Computed values

compound & symmetry & case & functional & remark & result \\
\hline
LiTa$_{2}$ & P2$_{1}$/m & pressurized to 10 GPa & r²SCAN+SOC & - & D(E) averaged from about 0.2 eV below to about 0.2 eV above E$_{F}$ 0.847 states/eV per atom \\
Fe4Ir & I4/m & - & DFT-r2SCAN & - & D(E) averaged from about 0.2 eV below to about 0.2 eV above E$_{F}$ 0.484 states/eV per atom; spin polarisation near the Fermi level -15.08 %; max. atomic spin moment m$_{s}$ 2.938 μ_B \\
RuCoNiAl3 & P4mm & -2% biaxial strain in the (110) plane & DFT-HSE06 & - & D(E) averaged from about 0.2 eV below to about 0.2 eV above E$_{F}$ 0.191 states/eV per atom; elastic strain energy 13.75 meV atom⁻¹; average of the two in-plane principal stresses (tension taken as positive) -9.546 GPa \\
CuScMg$_{2}$ & F-43m & - & DFT-HSE06 & - & D(E) averaged from about 0.2 eV below to about 0.2 eV above E$_{F}$ 0.512 states/eV per atom; mean Fermi speed 5.027 10⁵ m/s; Hill shear modulus 32.97 GPa; VRH Young's modulus 82.89 GPa; elastic modulus C$_{11}$ 79.72 GPa; elastic modulus C$_{12}$ 45.49 GPa \\
ordered Zr$_{1.5}$Hf$_{0.5}$Cu & P4/mmm & - & DFT-r2SCAN & - & D(E) averaged from about 0.2 eV below to about 0.2 eV above E$_{F}$ 1.056 states/eV per atom; ħω_p (directional average) 3.442 eV; Drude plasma frequency for light polarized in the basal plane 3.619 eV; c-axis Drude plasma frequency 3.057 eV; directionally averaged resistivity–mean free path product 13.98 10⁻¹⁶ Ω m²; in-plane ρλ product 11.82 10⁻¹⁶ Ω m² \\
Al$_{5}$Cu$_{3}$ & P2/m & - & HSE12s+SOC & - & D(E) averaged from about 0.2 eV below to about 0.2 eV above E$_{F}$ 0.280 states/eV per atom \\
CdI2-type VTe$_{2}$ & - & +4.5% [1-100]/[11-20] shear strain & r²SCAN+D3(BJ) & - & D(E) averaged from about 0.2 eV below to about 0.2 eV above E$_{F}$ 0.484 states/eV per atom; mean Fermi speed 3.290 10⁵ m/s; spin polarisation near the Fermi level 57.67 %; max. atomic spin moment m$_{s}$ 1.631 μ_B; elastic strain energy -8.234 meV atom⁻¹; shear stress τ -0.135 GPa \\
WRb$_{2}$OCl$_{5}$ & I4mm & - & r²SCAN+D3(BJ) & - & D(E) averaged from about 0.2 eV below to about 0.2 eV above E$_{F}$ 0.425 states/eV per atom \\
FeSi & P6/mmm & in the unit cell of FeGe & DFT-r2SCAN & - & D(E) averaged from about 0.2 eV below to about 0.2 eV above E$_{F}$ 0.562 states/eV per atom; spin polarisation near the Fermi level -2.54 %; max. atomic spin moment m$_{s}$ 2.331 μ_B \\
GaAgCa$_{2}$ & Fm-3m & - & DFT-HSE06 & - & D(E) averaged from about 0.2 eV below to about 0.2 eV above E$_{F}$ 0.516 states/eV per atom; mean Fermi speed 7.845 10⁵ m/s; Hill shear modulus 21.76 GPa; VRH Young's modulus 54.81 GPa; elastic modulus C$_{11}$ 52.91 GPa; elastic modulus C$_{12}$ 30.49 GPa \\
Fe$_{4}$TiTa & F-43m & in the unit cell of HfTiFe$_{4}$ & AM05+SOC & doubtful & D(E) averaged from about 0.2 eV below to about 0.2 eV above E$_{F}$ 1.131 states/eV per atom; max. atomic spin moment m$_{s}$ 1.857 μ_B; largest orbital moment magnitude on any atom 0.073 μ_B \\
Ni$_{2}$RuCa$_{2}$ & Immm & - & TM & - & D(E) averaged from about 0.2 eV below to about 0.2 eV above E$_{F}$ 0.891 states/eV per atom \\
Mo$_{2}$TiSe$_{6}$ & P3m1 & -1.5% equibiaxial strain in (0001) & MS-B86bl & - & D(E) averaged from about 0.2 eV below to about 0.2 eV above E$_{F}$ 0.124 states/eV per atom \\
Sn$_{3}$Al$_{7}$ & C2/m & - & DFT-HSE06 & doubtful & D(E) averaged from about 0.2 eV below to about 0.2 eV above E$_{F}$ 0.363 states/eV per atom \\
TaTi$_{2}$Sb & P4/mmm & in the unit cell of Ti$_{2}$TaBi & TM & - & D(E) averaged from about 0.2 eV below to about 0.2 eV above E$_{F}$ 0.760 states/eV per atom; mean Fermi speed 3.281 10⁵ m/s \\
fluorite-type In$_{2}$Pt & - & +2.4% biaxial (111) strain at constant perpendicular cell length & r²SCAN-L & - & D(E) averaged from about 0.2 eV below to about 0.2 eV above E$_{F}$ 0.410 states/eV per atom; mean Fermi speed 10.63 10⁵ m/s; elastic strain energy 14.83 meV atom⁻¹; average of the two in-plane principal stresses (tension taken as positive) 4.359 GPa \\
Hf$_{4}$N & Pm-3m & - & DFT-r2SCAN & - & D(E) averaged from about 0.2 eV below to about 0.2 eV above E$_{F}$ 0.841 states/eV per atom; ħω_p (directional average) 4.101 eV; directionally averaged resistivity–mean free path product 11.54 10⁻¹⁶ Ω m² \\
Nb2CN & P3m1 & - & AM05 & - & D(E) averaged from about 0.2 eV below to about 0.2 eV above E$_{F}$ 0.693 states/eV per atom \\
FeGa & Cmcm & - & DFT-HSE06 & not the ground state & D(E) averaged from about 0.2 eV below to about 0.2 eV above E$_{F}$ 0.243 states/eV per atom; spin polarisation near the Fermi level -18.24 %; max. atomic spin moment m$_{s}$ 2.952 μ_B \\
Ti$_{6}$BSi$_{2}$ & P-62m & - & OFR2 & - & D(E) averaged from about 0.2 eV below to about 0.2 eV above E$_{F}$ 0.670 states/eV per atom \\
AlAgPdHf & F-43m & pressurized to 20 GPa & HISS+SOC & - & D(E) averaged from about 0.2 eV below to about 0.2 eV above E$_{F}$ 0.254 states/eV per atom; mean Fermi speed 6.839 10⁵ m/s \\
HgZn$_{2}$AgMg$_{2}$ & C2/m & +0.75% equibiaxial strain in (001) & DFT-PBEsol & - & D(E) averaged from about 0.2 eV below to about 0.2 eV above E$_{F}$ 0.270 states/eV per atom; average of the two in-plane principal stresses (tension taken as positive) 1.149 GPa \\
Y2ScCu3 & P4/mmm & - & BEEF-vdW & - & D(E) averaged from about 0.2 eV below to about 0.2 eV above E$_{F}$ 0.635 states/eV per atom \\
TlAu$_{5}$ & Cmmm & - & DFT-HSE06 & - & D(E) averaged from about 0.2 eV below to about 0.2 eV above E$_{F}$ 0.247 states/eV per atom \\
AgY$_{2}$Cd & P4/mmm & -1.2% equibiaxial strain in (001) & mBEEF & - & D(E) averaged from about 0.2 eV below to about 0.2 eV above E$_{F}$ 0.702 states/eV per atom; mean Fermi speed 4.011 10⁵ m/s; elastic strain energy 1.916 meV atom⁻¹; average of the two in-plane principal stresses (tension taken as positive) -0.949 GPa \\
Nb4RuAlC2 & P-6m2 & - & DFT-HSE06 & - & D(E) averaged from about 0.2 eV below to about 0.2 eV above E$_{F}$ 0.362 states/eV per atom \\
K2AuBr2Cl2 & Cmmm & - & DFT-HSE06 & - & D(E) averaged from about 0.2 eV below to about 0.2 eV above E$_{F}$ 0.431 states/eV per atom \\
ReRh2 & Immm & - & DFT-PBEsol & - & D(E) averaged from about 0.2 eV below to about 0.2 eV above E$_{F}$ 0.895 states/eV per atom; mean Fermi speed 4.512 10⁵ m/s; Hill shear modulus 193.1 GPa; VRH Young's modulus 486.8 GPa; ħω_p (directional average) 6.921 eV; directionally averaged resistivity–mean free path product 6.364 10⁻¹⁶ Ω m² \\
YTe & P4/nmm & in the unit cell of ScTe & DFT-HSE06 & - & D(E) averaged from about 0.2 eV below to about 0.2 eV above E$_{F}$ 0.441 states/eV per atom; mean Fermi speed 5.306 10⁵ m/s \\
HfTiMoCo & P4mm & on the lattice of HfTiMoPt & DFT-r2SCAN & - & D(E) averaged from about 0.2 eV below to about 0.2 eV above E$_{F}$ 0.895 states/eV per atom; mean Fermi speed 3.740 10⁵ m/s; spin polarisation near the Fermi level -2.41 %; max. atomic spin moment m$_{s}$ 1.374 μ_B \\
Au3ZnGa2 & P4/mmm & - & HSE12s & - & D(E) averaged from about 0.2 eV below to about 0.2 eV above E$_{F}$ 0.246 states/eV per atom \\
HfNb$_{5}$ & C2/m & -1% strain applied along the [100] axis & WC & - & D(E) averaged from about 0.2 eV below to about 0.2 eV above E$_{F}$ 1.491 states/eV per atom \\